formula, space group, system, method, E_vac − EF [eV]
Al₂Ag₆Zr, No. 139, (109) facet, PBEsol, 4.49
Au₂Ba₄Br, No. 166, (0001) facet, r2SCAN+rVV10, 2.50
SnTi₂SeS₄, No. 14, (100) facet, r2SCAN+rVV10, 5.84
TaTi₄Ge₃, No. 140, (101) facet, r²SCAN, 3.89
Al₆Ru₂Ni₃, No. 71, "(112) facet, spin-restricted", r²SCAN, 4.55
PbRh₂Lu, No. 225, (210) facet, PBEsol, 3.73
InZr₃, No. 223, (310) facet, r²SCAN, 3.62
Re₂Hf₃N, No. 213, (211) facet, r²SCAN, 3.56